DFT results

Calculations on Pt at the symmetric [1-100] tilt grain boundary with (11-22) boundary plane in hcp Ru (most stable site, solute coverage of 1 atom per 0.95 nm²) with r2SCAN yield a nearest Ru neighbour distance from the Pt solute of 2.66 Å, a Bader charge on the Pt solute atom of -0.58 e and a Voronoi cell volume of the Pt solute of 14.6 Å3.